[r2SCAN meta-GGA] LaYAl2O6 [R32, rhombohedral], uniaxial strain ∥ [11-20]: +2.4% (remark: doubtful: the cells may differ in a second way, such as a distortion that only some of them made, so their differences needn't come from the stated change): calculated bandgap = 4.82 eV
[DFT (PBE)] ZrCoCuAs [I41/amd, tetragonal]: mean atomic volume = 14.9 Å3/atom
[DFT (PBE)] HfZrSiO6 [P3m1, trigonal]: softest optical mode frequency at q = 0 (negative if unstable) = -313.2 cm-1, orientationally averaged electronic relative permittivity ε_r,∞ = 5.528, mean long-wavelength refractive index = 2.351, Δn (n_e − n_o) = 0.036
[DFT-LDA] PbFCl-type BiOBr, +2.4% biaxial strain in (001), no Poisson relaxation: effective mass of electrons = 0.38 m_e
[DFT-LDA] Te [Pm-3m]: lattice parameter along the a axis = 3.131 Å, mass per unit volume = 6.903 g/cc, mean nearest-neighbour distance = 3.131 Å, shortest bond length from Te to its first coordination sphere = 3.131 Å, maximum first-shell Te–neighbour separation r_max = 3.131 Å [observed: Te (hexagonal chains, P3121): density = 6.25 g/cm³ (298 K)]
[Tersoff (force field)] ordered Ge0.625Si0.375 [P3m1, trigonal]: mean atomic volume = 21.6 Å3/atom
[r2SCAN meta-GGA] TaMoN [P4/nmm, tetragonal], under biaxial strain of -1.5% in the (110) plane: perpendicular strain ε_⊥ along the (110) normal = 0.842 %
[MACE-MPA-0 (machine-learned potential)] GeSi2O6 [C222, orthorhombic], uniaxial strain ∥ [100]: -1%: total energy per atom referenced to zero strain = 0.584 meV/atom, stress along the uniaxial loading direction (positive for tension) = -1.249 GPa
[PET-MAD-S 1.6 (machine-learned potential)] In3BP2As2 [Cm, monoclinic]: Voigt–Reuss–Hill shear modulus = 27.80 GPa, Young's modulus E in the Hill approximation = 73.61 GPa, polycrystalline Poisson's ratio ν (Hill average) = 0.324, empirical-model Hv = 4.198 GPa, longitudinal sound velocity v_l (polycrystalline) = 4.545 km s⁻¹, transverse wave speed c_T in a polycrystalline solid = 2.320 km s⁻¹
[DFT (PBE)] PbSnO2S [I4mm]: calculated bandgap = 0.00 eV
[DFT (PBE)] NbRu3O8 [R-3], -3.6% uniaxial strain along [1-100], other dimensions held: DOS near E_F (about ±0.4 eV) = 0.637 states/eV per atom, total energy per atom referenced to zero strain = 19.19 meV/atom, stress along the uniaxial loading direction (positive for tension) = -16.91 GPa
[rSCAN] WReS4, 2D form: DOS near E_F (about ±0.2 eV) = 0.526 states/eV per atom
[DFT (PBEsol)] Ca2NiMoO6 [Fm-3m, cubic] (remark: doubtful): effective mass of electrons = 0.55 m_e
[vdW-DF-cx] MoReSe4 [P-6m2]: DOS near E_F (about ±0.2 eV) = 0.548 states/eV per atom
[MACE-MPA-0 (machine-learned potential)] PrZn5 [P6/mmm, hexagonal]: mean atomic volume = 17.9 Å3/atom
[PBE+SOC] CuIn2 [P-3m1, trigonal]: DOS near E_F (about ±0.2 eV) = 0.329 states/eV per atom, mean Fermi velocity ⟨v_F⟩ = 11.10 10⁵ m/s